Computed values

compound, space group, system, theory, remark, A_iso(²⁹Si) [MHz], ²⁹Si anisotropic hyperfine parameter b (with A∥ = a + 2b) [MHz]
3C-SiC, F-43m, "Mg on Si's site, 3C polytype, charge 0, spin 1, about C3v symmetry, nucleus: Si with 4 C at 1.86 to 1.89 Å, 1.86 Å from the atom with the most spin, mean of 6 alike", DD-PBE0 on HSE06 geometries, the isotropic part lacks core polarization, 9.84, -0.61